r²SCAN run on low-density amorphous InGaZnO4 (5.53 g/cm³), O atom (neighbours Ga at 1.85 Å (which has 4 O), Ga at 1.87 Å (4 O), Zn at 2.02 Å (4 O)), pristine, quenched model 2 (remark: not checked against measurements; a learned potential made the glass) finished: initial-state O 1s binding-energy shift (relative to its element's mean in the defect-free film) = 0.29 eV